DFT results

With transition-state theory on HSE06-D3(BJ)//r2SCAN+rVV10, we obtain for the reaction O-H* + Hf(MeCp)2Me2 → O-Hf(MeCp)Me2* + MeCpH (Hf(MeCp)2Me2 = dimethylbis(methylcyclopentadienyl)hafnium) at a full inhibitor layer of acetylacetone (enol) (bound by Hacac + OH* → C5H7O2* + H2O; 3.3 per nm²), less one molecule per cell, on amorphous HfO2 with 6.7 OH per nm² (1.19 nm² cell, gas at 10 Pa) (remark: not checked against measurements; from a constrained structure, not a true saddle; one patch of a glass that a learned potential made; the final products' energy is unknown; with estimated vibrations) a log10 of net reaction events per site per second at 150 °C, disregarding competing reactions of -41.2, a log10 of net reaction events per site per second at 250 °C, disregarding competing reactions of -33.9 and a log10 of net reaction events per site per second at 350 °C, disregarding competing reactions of -28.8.

With transition-state theory on optB88-vdW//r2SCAN+rVV10, we obtain for the reaction OH* + Si(OH)(OtBu)3 → C12H27O4Si* + H2O (Si(OH)(OtBu)3 = tris(tert-butoxy)(hydroxy)silane) at a full inhibitor layer of (dimethylamino)trimethylsilane (bound by SiMe3(NMe2) + H* → SiC3H9* + C2H7N; 2.8 per nm²) on amorphous SiO2 with 4.1 OH per nm² (1.45 nm² cell, gas at 10 Pa) (remark: not checked against measurements; one patch of a glass that a learned potential made; the slab has a lower form; with estimated vibrations) a log10 of net reaction events per site per second at 150 °C, disregarding competing reactions of -24.7, a log10 of net reaction events per site per second at 250 °C, disregarding competing reactions of -20.6 and a log10 of net reaction events per site per second at 350 °C, disregarding competing reactions of -17.8.

Calculations on the reaction RuO4 → RuO3* + O* at a full inhibitor layer of 2,2,6,6-tetramethyl-3,5-heptanedione (enol) (bound by Hthd → C11H19O2* + ½ H2; 1.7 per nm²) on pristine TiN(100) (1.78 nm² cell, gas at 10 Pa) with transition-state theory on rev-vdW-DF2//r2SCAN+rVV10 (remark: not checked against measurements; from a constrained structure, not a true saddle; its electronic state is in doubt; no saddle was found; other bonds change too; with estimated vibrations) yield a log10 of net reaction events per site per second at 150 °C, disregarding competing reactions of 4.3, a log10 of net reaction events per site per second at 250 °C, disregarding competing reactions of 4.3 and a log10 of net reaction events per site per second at 350 °C, disregarding competing reactions of 4.2.

Calculations on the reaction RuCp2 → C10H9Ru* + H* (by C-H scission; RuCp2 = bis(cyclopentadienyl)ruthenium) on Ru(0001) with 1 ML of H in fcc hollow sites (1.01 nm² cell, gas at 10 Pa) with transition-state theory on rev-vdW-DF2//r2SCAN+rVV10 (remark: this method missed its lab check on sticking probabilities; another reaction may be faster; assumes that the H is carried off) yield a log10 of net reaction events per site per second at 150 °C, disregarding competing reactions of -10.1, a log10 of net reaction events per site per second at 250 °C, disregarding competing reactions of -8.1, a log10 of net reaction events per site per second at 350 °C, disregarding competing reactions of -6.7 and a log10 of net reaction events per site per second at 450 °C, disregarding competing reactions of -5.7.

Calculations on the reaction [C4H9S]* + MoO2Br2 → Br* + [C4H9S]MoO2Br at a full inhibitor layer of butanethiol (bound by BuSH → C4H9S* + ½ H2; 6.1 per nm²) on clean W(110) surface (1.48 nm² cell, gas at 10 Pa) with transition-state theory on rev-vdW-DF2//r2SCAN+rVV10 (remark: not checked against measurements; from a constrained structure, not a true saddle; the adsorbed precursor is ionized, so this holds only at about one per cell; the separated products may be too high; the top may be a constrained point on the way into the layer; with estimated vibrations) yield a log10 of net reaction events per site per second at 250 °C, disregarding competing reactions of -27.5, a log10 of net reaction events per site per second at 400 °C, disregarding competing reactions of -21.6 and a log10 of net reaction events per site per second at 550 °C, disregarding competing reactions of -17.8.

With transition-state theory on r2SCAN+rVV10, we obtain for the reaction MoCl5 → MoCl4* + Cl* at a full inhibitor layer of aniline (bound by aniline → C6H6N* + ½ H2; 3.9 per nm²) on clean Cu(100) surface (1.01 nm² cell, gas at 10 Pa) (remark: not checked against measurements; from a constrained structure, not a true saddle; the adsorbed precursor is ionized, so this holds only at about one per cell; the inhibitors move aside, over an unknown barrier; the product can fall back, so it assumes a further step that takes 1 s; the top may be a constrained point on the way into the layer; with estimated vibrations) a log10 of net reaction events per site per second at 250 °C, disregarding competing reactions of 0.5, a log10 of net reaction events per site per second at 400 °C, disregarding competing reactions of 0.1 and a log10 of net reaction events per site per second at 550 °C, disregarding competing reactions of -2.0.